DFT results

[HSE06+D3(BJ)//r2SCAN+rVV10] Mn_6 on Si(111):CH3, one CH3 per outermost Si atom, lowest-energy geometry found, no chemical reaction with the support (remark: the same calculation in r2SCAN+rVV10 missed its lab check; may include a change of the surface itself; includes a change of depth between the clusters; another search's cluster is lower in this method; rests on an intact structure that is metastable against reacting with the surface; its magnetic state differs between methods): E_4 + E_2 − EN (adsorbed clusters, N the total number of atoms) = 2.27 eV
[DD-PBE0 on HSE06 geometries] monoclinic ZrO2 (P21/c), H_i–Ta_Zr center, charge -1, spin 1/2, about C1 symmetry, nucleus: H with 1 Ta at 1.81 Å and 1 Zr at 2.18 Å, part of the defect, 1.81 Å from the atom with the most spin: ¹H isotropic hyperfine coupling constant = -21.5 MHz, T(¹H) (A∥ = A_iso + 2T) = 6.87 MHz, Voronoi spin population of the atom = 0.005 electrons
[r2SCAN+rVV10//rev-vdW-DF2] reaction MoH2Cp2* + H* → MoHCp2* + H2* on Mo(110) precovered with 4.6 H per nm², supercell area of 1.75 nm² (remark: the same calculation in rev-vdW-DF2 missed its lab check on clean surfaces' barriers; the clean surface was searched harder than the layer; only an estimate, as no saddle converged; the clean surface's cell may differ in width; the clean surface's value is doubtful): ΔEa,app (covered − clean), with gas-phase reference states = -0.53 eV
[RPBE//r2SCAN+rVV10] clean GaN:Sc (10-10) (one Sc on the closest like outermost-layer site not bonded to the site of interest), reaction Ga(CH3)3(g) → Ga(CH3)2* + CH3* (dissociative adsorption; Ga(CH3)2 goes to the N atom and CH3 to the Ga atom) at two bonded surface atoms (bare Ga and bare N), 1.32 nm² supercell (remark: r2SCAN+rVV10 missed its lab check on barriers): Ea (relative to the adsorbed state) = 0.05 eV, transition-state energy relative to the separated reactants = -0.52 eV, reverse reaction barrier = 0.63 eV
[r2SCAN+rVV10] WS2 (P63/mmc), polytype 2H, tensile axis [10-10], other σij = 0: ΔV/V0 at 15% tensile strain = 9.0 %, ΔV/V0 at 17.5% tensile strain = 10.6 %, ΔV/V0 at 20% tensile strain = 12.1 %, ΔV/V0 at 22.5% tensile strain = 13.6 %, ΔV/V0 at 25% tensile strain = 15.1 %, ΔV/V0 at 27.5% tensile strain = 16.7 %
[r2SCAN+rVV10] bare GaN(10-10), reaction AlMe3 → AlMe2* + Me* (dissociative adsorption), cell area 0.99 nm² (remark: not checked against measurements): energy change on reactant adsorption (adsorbed minus separated) = -2.17 eV, E_rxn of the product vs. separated reactants = -2.92 eV, ΔEr (separated reactants → product) at the best site found = -3.24 eV
[RPBE//rev-vdW-DF2] reaction cyclo[CH2CH2CH2CH2CH2]* → cyclo[CH2CH2CH2CH2CH]* + H* on Si/Ti-terminated C54-TiSi2(131) (axes a < b < c): Ea,app (from the gas-phase reactant) = 1.04 eV
[r2SCAN+rVV10] unsupported (101) nanosheet comprising 6 cationic layers of t-HfO2 (P42/nmc), hkl referred to a 3.6×3.6×5.2 Å cell, p(1×2) surface cell, clean surfaces, 2 La substituting Hf and 1 O vacancy per 89 Å², dopants in the topmost cation layer (remark: not checked against measurements; the doped film is only metastable): mean change on doping in the bond vectors of cation layer 1, counted from the face near the dopants = 0.49 angstrom, mean change on doping in the bond vectors of cation layer 2, counted from the face near the dopants = 0.30 angstrom, mean change on doping in the bond vectors of cation layer 3, counted from the face near the dopants = 0.19 angstrom, mean change on doping in the bond vectors of cation layer 4, counted from the face near the dopants = 0.15 angstrom, mean change on doping in the bond vectors of cation layer 5, counted from the face near the dopants = 0.15 angstrom, mean change on doping in the bond vectors of cation layer 6, counted from the face near the dopants = 0.15 angstrom
[r2SCAN+rVV10] a-ZrSiO4, one H2 molecule, energetically preferred site in one glass model, centered 2.79 Å from the nearest atom of the unperturbed network, closest approach H–O at 2.47 Å, guest at rest (remark: a learned potential made the glass): net Bader charge on the molecule = 0.00 e, molecular bond length = 0.747 angstrom, maximum displacement d_max of any glass atom = 0.06 angstrom, distortion energy of the glass matrix = 0.01 eV
[DD-r2SCAN] 4H-SiC, N_C–B_Si center, most favourable atomic arrangement for each defect charge (remark: not checked against measurements): relaxation volume of the defect with charge 0 = -7.0 Å³, strain derivative of the formation energy in charge state 0 under tensile biaxial strain in the (001) plane = 304 meV/%, slope of defect formation energy vs. axial tensile strain, uniaxial stress in the [100] direction, q = 0 = 121 meV/%
[harmonic transition-state theory on RPBE//rev-vdW-DF2] Al(CH3)2Cl* → Al(CH3)Cl* + CH3* on RuAl(100) with Al termination and a PF3 precoverage of 1.9 per nm², supercell area of 1.07 nm² (remark: the surface itself rearranges; may be too fast, as any rise to the separated fragments isn't counted): log10(sr) at 300 °C, with sr the reactive sticking coefficient without blocking by the layer = -4.1
[r²SCAN] AlSb (F-43m), substitutional C on the Sb site at the Sb-core 30° Shockley partial, Burgers vector 1/6⟨112⟩, line along ⟨110⟩, glide plane (111), core structure: glide set, with its core atoms paired along the line, one defect per 17.5 Å of line (remark: this method missed its lab check in Si; includes the potential of a charged line, which depends on the cell): segregation energy to the dislocation for charge state -1, sign chosen so that positive means attraction = 0.73 eV
[PBE0-D3(BJ)//ωB97X-D3(BJ)] protolytic elimination of HBr from BBr2NH2 + NH3 to form BBr(NH2)2 in the gas phase: 298 K reaction enthalpy = -25.6 kJ mol⁻¹
[r2SCAN-D4//ωB97X-D3(BJ)] gaseous Mo(SiBrCl2)Br3 (remark: the singlet is spin-contaminated, so the true gap may be twice this): singlet energy relative to the triplet = 36.0 kJ mol⁻¹
[HSE06 on r2SCAN geometries] amorphous In-Ga oxide (In:Ga = 1:1), O atom (bonded to 1 In and 3 Ga; 3.67 Å from the defect) at interstitial H (charge -1; as a hydroxyl; nearest metals Ga at 2.5 Å, In at 2.5 Å, In at 2.7 Å, In at 2.7 Å and In at 2.8 Å) (remark: such values missed their lab check; a learned potential made the glass; it may ionize in a larger cell; metals trap two of the electrons, and in HSE06 such forms are almost never as stable as charge +1; includes a lasting rearrangement of the glass): ¹⁷O quadrupolar coupling constant C_Q = 3.88 MHz
[r²SCAN] amorphous 1:3:2 indium-gallium-zinc oxide, Zn atom (bonded to 4 O; 2.67 Å from the defect) at interstitial H (charge +1; as a hydroxyl; nearest metals Ga at 2.4 Å, In at 2.5 Å, In at 2.5 Å, Zn at 2.7 Å and Ga at 2.9 Å) (remark: not checked against measurements; a learned potential made the glass; without the cell's charged background, about 0.2 eV higher per unit of positive charge; with the core hole its sign may differ): initial-state zinc 1s core-electron binding energy minus its mean value in the film without defects = 0.43 eV, initial-state Zn 1s core-level shift (CLS) from the same atom's binding energy in the pristine structure = 0.10 eV
[PBEsol on HSE06 geometries] rutile SnO2, N_O–N_O center, charge -1, spin 1/2, about Cs symmetry, nucleus: Sn with 1 N at 2.01 Å and 5 O at 2.09 to 2.10 Å, 3.57 Å from the atom with the most spin: Voronoi spin population of the atom = -0.001 electrons
[RPBE on r2SCAN+rVV10 geometries] ferroelectric Pca2_1 Hf0.5Zr0.5O2(001) film sandwiched between O-terminated RuO2(100) electrodes under short-circuit conditions, 8 cation planes thick, ordered alloy, rutile RuO2 strained to fit the film, abrupt single-domain model, polarization counted from cubic fluorite, with 1/2 O added and 1/2 H added for each outermost cation at its top interface (remark: not checked against measurements; sensitive to spin): ΔΦBn (mean of top and bottom interfaces, up minus down polarization) = 0.71 eV
[harmonic transition-state theory on rev-vdW-DF2] reaction Ni(tmeda)Cl2* → NiCl2* + tmeda* on Ni/Si-terminated NiSi(111) precovered with 2.6 Si per nm², 1.54 nm² cell, tmeda: tetramethylethylenediamine (remark: this method missed its lab check on clean surfaces' barriers; the saddle has no imaginary mode on a rigid slab; the surface itself rearranges; DFT didn't follow the whole path; may be too fast, as any rise to the separated fragments isn't counted; further bonds break past the saddle): log10 of the reactive sticking probability at 300 °C = 0.0
[PBEsol] Si diffusion along the fcc-Ir (001) Σ5 twist grain boundary (remark: the same calculation in r2SCAN missed its lab check): substitutional Si energy relative to the most stable Si site there = 0.00 eV, relative stability of the Si_Ir–V_Ir pair (energy above the most stable Si state there) = 1.15 eV, relative energy of the Si interstitial or interstitialcy, referenced to the most stable Si state there = 1.00 eV
[r2SCAN ΔSCF] alpha-Al2O3 (R-3c), La_Al–C_O center, charge 0, atom: Al with 4 O at 1.76 to 2.19 Å and 1 C at 1.91 Å, 1.9 Å from the defect (remark: such values missed their lab check, which had only other elements): ΔBE(Al 2p) vs. defect-free bulk = -0.84 eV, initial-state term of ΔEB(Al 2p) (defective minus perfect crystal) = -0.65 eV, final-state relaxation contribution to the Al 2p BE shift from the perfect-lattice value = -0.19 eV
[PBEsol ΔSCF on r2SCAN+rVV10 geometries] α-cristobalite SiO2(101) with 4.9 single silanols per nm², C atom (in a molecule with no bond to the surface; bonded to 3 H and N; one of 3 alike) of intact adsorbed AlH3(NMe3), coverage 0.61 per nm² (remark: not checked against measurements): core-level C 1s binding-energy shift (relative to C bonded to 3 H and N in gaseous AlH3(NMe3)) = -0.06 eV
[LDA on r2SCAN+rVV10 geometries] unsupported (101) nanosheet comprising 6 cationic layers of t-Hf0.5Zr0.5O2 (P42/nmc), (hkl) relative to a 3.6 Å × 3.6 Å × 5.2 Å cell, planes alternately Hf and Zr, adsorbate-free, 1 Ca on Hf sites with 1 V_O per 45 Å² cell, dopants one cation layer below the surface (remark: not checked against measurements; the doped film is only metastable): Ca incorporation energy per Ca (rock-salt CaO in, monoclinic HfO2 out) = -0.834 eV per Ca, change in the vacuum level difference across the slab relative to the undoped slab (surface closer to the dopants minus surface farther away) = -0.85 eV
[r2SCAN+rVV10] bare TiN(100), reaction CoCp(CO)2 → Co(C5H5)(CO)* + CO* (dissociative adsorption), 1.16 nm² cell: transition-state interatomic distance of the Co–C bond broken in the reaction = 2.75 angstrom, lower bound on ν‡ (imaginary mode, absolute value) = 75 cm-1